## TaZr3Mo3Al (R3)
GGA-PBEsol results
remark: without LO-TO splitting
top zone-centre optical mode: 293 cm⁻¹

## Cd1 S3 Te1 Zn3 (P3m1), at 0.5 GPa
HSE06 results
remark: without LO-TO splitting
top zone-centre optical mode: 335 cm⁻¹